First-principles data

At the LAK on r²SCAN geometries level, a Ga atom (bonded to 5 O; 3.90 Å from the defect) at interstitial H (charge -1; as a hydroxyl; nearest metals In at 2.5 Å, In at 2.7 Å, Ga at 2.9 Å, In at 3.0 Å and Ga at 3.0 Å) in low-density non-crystalline InGaZnO₄ (mass density 5.53 g/cm³) (remark: such values missed their lab check; a learned potential made the glass; it may ionize in a larger cell; metals trap two of the electrons, and in HSE06 such forms are almost never as stable as charge +1) shows a NQCC C_Q for Ga-71 of -11.7 MHz.